| crystal | case | method | mobility with 10²⁰ holes per cm³ at 300 K by AMSET [cm²/(V s)] | conductivity with 10²⁰ holes per cm³ at 300 K by AMSET [S/cm] | p-type PF_max (AMSET, best axis, 300 K) [μW/(cm K²)] | p-type power factor anisotropy at 300 K (AMSET, best-axis peak over worst-axis value at the same doping) | dimensionless figure of merit at 300 K, optimized over hole concentration, for an assumed phonon thermal conductivity |
|---|---|---|---|---|---|---|---|
| 1T-tin diselenide | temperature: 300, carriers: holes, doping: 20 | r²SCAN | 20 | 316 | 26.4 | 3.1 | 0.35 |